BaSrTi2Te6 in #187 / MACE-MPA-0 (machine-learned potential) (remark: doubtful: the cell and its end members may not have kept one structure) / energy of mixing from BaTiTe3 and SrTiTe3 in the P63/mmc structure 2.465 meV/atom